Simulation summary

compound & system & theory & remark & result \\
\hline
amorphous SiO$_{2}$ surface with 1.4 free OH/nm² & etch step (*O)3SiF + HF(g) + HF(g) → (*O)2SiF2 + *OH + HF(g) (HF breaking the Si-O back bond, with a second HF as the proton's relay), at the Si that starts bonded to F at 1.58, O at 1.63, O at 1.63 and O at 1.65 Å, whose 1.65 Å bond breaks, 1.45 nm² cell & HSE06-D3(BJ)//r2SCAN+rVV10 & r2SCAN+rVV10 missed its lab check on barriers; a lower path may exist; one patch of a glass that a learned potential made; one site of one small amorphous model; other bonds change too; the surface is metastable, as it has a lower form & transition state energy E$_{TS}$ referenced to the free reactants 0.41 eV; reverse barrier from the adsorbed products 2.85 eV \\
a-Si$_{3}$N$_{4}$ slab terminated by NH$_{2}$ (4.3 nm⁻²) and NH (4.3 nm⁻²) & reaction [C6H5S]* + Ru(tmm)(CO)3 → [C6H5S]Ru(tmm)(CO)2* + CO (Ru(tmm)(CO)3 = tricarbonyl(trimethylenemethane)ruthenium) at a full inhibitor layer of benzenethiol (bound by PhSH + NH2* → C6H5S* + NH3; 3.4 per nm²), 1.16 nm² cell & optB88-vdW//r2SCAN+rVV10 & not checked against measurements; a higher saddle may lie on the way; an unconfirmed saddle; its edge-sharing tetrahedra may be unusually reactive; one patch of a glass that a learned potential made; the slab has a lower form & ΔE$_{TS}$ (vs. separated reactants) 2.38 eV; activation energy from the adsorbed state 3.02 eV \\
bare Ru(0001) & reaction [C2H3O2]* + HfCp(NMe2)3 → NMe2* + [C2H3O2]Hf(C5H5)(NMe2)2* (HfCp(NMe2)3 = (cyclopentadienyl)tris(dimethylamido)hafnium) at a full inhibitor layer of acetic acid (bound by AcOH → C2H3O2* + ½ H2; 7.6 per nm²), less one molecule per cell,, 1.57 nm² cell & optB88-vdW//r2SCAN+rVV10 & not checked against measurements; from a constrained structure, not a true saddle & ΔE$_{TS}$ (vs. separated reactants) 3.28 eV; activation energy from the adsorbed state 4.10 eV \\
clean W(110) & reaction Mo(NtBu)2(NMe2)2 → Mo(NtBu)(NMe2)2* + NtBu* (Mo(NtBu)2(NMe2)2 = bis(tert-butylimido)bis(dimethylamido)molybdenum) at a full inhibitor layer of ethanol (bound by EtOH → C2H5O* + ½ H2; 6.7 per nm²), 1.48 nm² cell & r2SCAN+rVV10 & not checked against measurements; a structure isn't fully relaxed; from a constrained structure, not a true saddle; its electronic state is in doubt; the inhibitors move aside, over an unknown barrier & ΔE$_{TS}$ (vs. separated reactants) 7.02 eV; activation energy from the adsorbed state 7.83 eV; shift of the transition-state energy by the inhibitor, inhibited less uninhibited surface, each at its best site 12.20 eV \\
amorphous HfO$_{2}$ with 6.7 OH/nm² & reaction HfCl4 → HfCl3* + Cl* at a full inhibitor layer of 2,2,6,6-tetramethyl-3,5-heptanedione (enol) (bound by Hthd + OH* → C11H19O2* + H2O; 1.7 per nm²), 1.19 nm² cell & optB88-vdW//r2SCAN+rVV10 & not checked against measurements; from a constrained structure, not a true saddle; one patch of a glass that a learned potential made; the top may be a constrained point on the way into the layer & ΔE$_{TS}$ (vs. separated reactants) 0.86 eV; shift of the transition-state energy by the inhibitor, inhibited less uninhibited surface, each at its best site 2.86 eV \\
amorphous Al2O3 with 7.2 OH per nm² & reaction [C6H6N]* + W(CO)6 → [C6H6N]W(CO)5* + CO at a full inhibitor layer of aniline (bound by aniline + OH* → C6H6N* + H2O; 4.5 per nm²), less one molecule per cell,, 1.11 nm² cell & HSE06-D3(BJ)//r2SCAN+rVV10 & not checked against measurements; one patch of a glass that a learned potential made; the slab has a lower form & ΔE$_{TS}$ (vs. separated reactants) 1.39 eV; activation energy from the adsorbed state 1.99 eV; reaction energy with the products still adsorbed, referenced to the separated reactants 0.53 eV; reaction energy from the separated reactants to the separated products 0.54 eV \\